DFT results

a C dangling bond (backed by three Si) with added O near the interface of SiO2 on the polar faces of 4H-SiC, 1.0 Å into the 4H-SiC from interface 2, the C face, (000-1), of 4H-SiC against SiO2; hybrid DFT (HSE06) (remark: one site in one model; a lower structure may be missing; this method missed its lab check); +1/0 trap level above the valence band edge of 4H-SiC 0.60 eV